{"formula": "Si", "case": "C_i-Sb_Si pair, q = -1, point group Cs", "xc": "RPBE at r2SCAN's lattice", "mean distance from C to 3 Si neighbours (for the defect's C, 64-site cell, one k-point) [Å]": 1.792}